DFT results

Q: What does DFT (r2SCAN) give for Zr-doped GaAs (F-43m, 3.4×10²⁰ cm⁻³, 1.56% of Ga sites substituted) (host at its undoped r2SCAN lattice constants, with an ordered array of neutral impurities) (remark: the same calculation in HSE06 missed its lab check; dopant states pin the Fermi level, so the carrier count is an estimate)?
A: The change from spin-orbit coupling in the optical effective mass (undoped host with as many electrons in rigid bands) is 0.0 %.

Task: estimate the DFT (r2SCAN) result for AlAs (F-43m) with Te on 3.12% of the As sites (6.8×10²⁰ cm⁻³) (periodic array of neutral dopants, at the undoped r2SCAN lattice) (remark: the same calculation in HSE06 missed its lab check).
Answer: change from spin-orbit coupling in the optical effective mass (undoped host with as many electrons in rigid bands) 0.0 %

Task: estimate the DFT (r2SCAN) result for InAs (F-43m) at 6.25% Sn occupancy of the As site (1.1×10²¹ Sn atoms per cm³) (periodically repeated neutral impurities, r2SCAN+rVV10 lattice of the pure host) (remark: the same calculation in HSE06 missed its lab check).
Answer: change from spin-orbit coupling in the optical effective mass (undoped host with as many holes in rigid bands) 20 %

Task: estimate the DFT (r2SCAN) result for GaP (F-43m) at 6.25% Te occupancy of the P site (1.5×10²¹ Te atoms per cm³) (host at its undoped r2SCAN lattice constants, with an ordered array of neutral impurities) (remark: the same calculation in HSE06 missed its lab check).
Answer: change from spin-orbit coupling in the optical effective mass (undoped host with as many electrons in rigid bands) 0.0 %

Q: What does DFT (r2SCAN) give for BP (F-43m) with C on 6.25% of the P sites (2.7×10²¹ cm⁻³) (periodic array of neutral dopants, at the undoped r2SCAN lattice) (remark: the same calculation in HSE06 missed its lab check)?
A: The change from spin-orbit coupling in the optical effective mass (undoped host with as many holes in rigid bands) is 1 %.

Task: estimate the DFT (r2SCAN) result for Zn2SnO4 (P4122) with Sb on 6.25% of the Zn sites (1.5×10²¹ cm⁻³) (periodic array of neutral dopants, site beside 4 O, at the undoped r2SCAN lattice, site symmetry 2) (remark: the same calculation in HSE06 missed its lab check).
Answer: change from spin-orbit coupling in the optical effective mass (undoped host with as many electrons in rigid bands) 0.0 %